DFT results

When La2Au4Zn2AlGa (C222) is calculated with LDA, the electronic density of states near the Fermi level (within about 0.4 eV) is 0.619 states/eV per atom.
We ran SCAN+rVV10 on Mg2Zn4GeO8 (I4/mmm) and found that its ΔH_mix relative to Mg₆GeO₈ (Fm3̄m) and Zn₆GeO₈ (Fm3̄m) is -2.572 meV per atom.